Calculated properties

When CoFeBaP2 (I-4m2, tetragonal) is calculated with HSE06, the theoretical band gap is 0.00 eV.
When Mn3RuIn4Sn4 (P4) is calculated with PBEsol, the magnetic moment is 0.64 μB per atom.
We ran HSE06 on Cu on the Co site in CoFeMn2N4 (I-4, tetragonal) (1 in 4) and found that its substitution energy is 0.46 eV.
When a Cd3MgSTe3(11-20) slab (R3m, rhombohedral) (11.2 Å film) is calculated with r2SCAN+SOC (remark: doubtful: it includes the strain energy of another functional's geometry), the surface energy is 0.28 J/m².
We ran r2SCAN+D4 on Hg on the Cu site in Cu2CaO4 (Pmna, orthorhombic) (1 in 8) and found that its theoretical gap between filled and empty levels is 0.475 eV.
We ran HISS on the (010) surface of CaBiO3 (P21/c) (9.0 Å film) (remark: doubtful: it includes the strain energy of another functional's geometry) and found that its surface energy is 0.68 J/m².
We ran rVV10 on neutral Se on the Te site (site 1 of 4) in Mo4SSe3Te4 (P1, triclinic) (24-atom cell, from the pure elements) (remark: doubtful: it relaxed to a cell whose proportions differ from the given one's by over 8%) and found that its formation energy is -0.60 eV.
We ran r2SCAN+SOC on an Ag2Au5(001) slab (C2/c, monoclinic) (7.5 Å film) (remark: doubtful: it includes the strain energy of another functional's geometry) and found that its surface energy is 1.12 J/m².
We ran LDA on a FeReP(010) slab (Pnma, orthorhombic) (3.7 Å film) and found that its magnetic moment is 0.81 μB per atom.
When neutral Si on the Au site in Au2BaSiSe4 (I222, orthorhombic) (32-atom cell) is calculated with WC, the theoretical widest gap near the Fermi level is 0.390 eV and the theoretical gap between filled and empty levels is 0.093 eV.
We ran HSE12s on a NiHfGe(010) slab (Pnma, orthorhombic) (9.6 Å film) and found that its theoretical band gap is 0.00 eV.
We ran SCAN+rVV10 on the neutral Sc self-interstitial in Sc3Se (Pnma, orthorhombic) (32-atom cell, Se-rich) (remark: doubtful: it includes the strain energy of another functional's geometry) and found that its formation energy is 3.77 eV.
We ran HSE06 on Cr on the Cu site in Ti2CuTe4 (I41/amd, tetragonal) (1 in 4) (remark: doubtful: it includes the strain energy of another functional's geometry) and found that its substitution energy is -0.12 eV.
We ran HSE06 on In on the Sn site in SnHgAs2 (I-42d, tetragonal) (1 in 8) and found that its theoretical gap between filled and empty levels is 0.000 eV.
When F on the O site (5-fold site) in CrLiRbO4 (P31c, trigonal) (12.5% F) is calculated with r2SCAN, the lattice constant a is 5.416 Å, the lattice constant c is 9.123 Å, the mean distance from the doped site to its nearest neighbour is 1.824 Å and the change in volume per atom is 1.201 %.
We ran vdW-DF3-opt1 on Ca on the Y site (site 2 of 3) in ZnY5Mg4 (P4/mmm, tetragonal) (20% Ca) and found that its density of states within about 0.4 eV of the Fermi level is 0.960 states/eV per atom.
When a neutral Pt vacancy defect (site 1 of 3) in Pt5RhY2 (Pbam, orthorhombic) (32-atom cell, from the pure elements) is calculated with HSE06 (remark: doubtful: it includes the strain energy of another functional's geometry), the formation energy is 1.80 eV.
When AlZrSe (P4/nmm) is calculated with r2SCAN, the density of states within about 0.4 eV of the Fermi level is 0.667 states/eV per atom.
We ran SevenNet-0+D3(BJ) (machine-learned potential) on Zn3SrBa3F14 (P31m, trigonal) and found that its volume is 15.3 Å³ per atom.
When a neutral Rh vacancy defect in Rh4LaGe2 (P42/mnm, tetragonal) (28-atom cell, from the pure elements) is calculated with HSE06 (remark: doubtful: it includes the strain energy of another functional's geometry), the formation energy is 2.28 eV.
We ran PBEsol on a Cu3O2F2(010) slab (P21/c, monoclinic) (9.0 Å film) (remark: doubtful: the cell isn't fully relaxed) and found that its work function is 5.67 eV.
We ran HSE06 on S on the P site in Pd4Sr2PSb3 (P-4m2, tetragonal) (1 in 4) and found that its density of states within about 0.4 eV of the Fermi level is 0.388 states/eV per atom.
We ran HSEsol on a Ga3In2AsSb4(11-20) slab (R3m, rhombohedral) (6.6 Å film) and found that its electron affinity is 4.41 eV.
When As on the Ge site in Y5Ge3C (P63/mcm, hexagonal) (1 in 12) is calculated with r2SCAN+SOC (remark: doubtful: it includes the strain energy of another functional's geometry), the substitution energy is -1.39 eV.
We ran PBEsol on Zn substituting for Al (next to 8 Al and 4 Mg) in MgAl2 (Fddd) (1 in 16) and found that its substitution energy is -0.02 eV.
When P on the O site in IrCa4O6 (R-3c, rhombohedral) (4.17% P) is calculated with HSE06, the theoretical widest gap near the Fermi level is 1.838 eV, the theoretical gap between filled and empty levels is 0.913 eV, the net spin moment of the cell is 1 μB and the largest spin moment on one atom is 0.652 μB.
When Mg8YAg4 (C2/m) is calculated with r2SCAN+rVV10, the density of states within about 0.4 eV of the Fermi level is 0.464 states/eV per atom.
We ran SOGGA on a neutral Li interstitial in CdGa4Bi4S (Cm) (30-atom cell, from the pure elements) (remark: doubtful: it includes the strain energy of another functional's geometry) and found that its formation energy is -0.66 eV.
We ran r2SCAN on an alpha-ruthenium tetraphosphide(010) slab (P21/c, monoclinic) (4.7 Å film) and found that its surface energy is 1.49 J/m².
When a neutral F interstitial in B2PSb (R3m) (32-atom cell, from the pure elements) is calculated with LDA (remark: doubtful: it includes the strain energy of another functional's geometry), the formation energy is -0.77 eV.
When Cr3Nb2C2 (C2/m, monoclinic) is calculated with LDA, the density of states within about 0.4 eV of the Fermi level is 0.661 states/eV per atom.
When a neutral In vacancy defect (site 6 of 6) in In2AsSb (Pm, monoclinic) (24-atom cell, from the pure elements) is calculated with r2SCAN+SOC, the formation energy is 3.28 eV.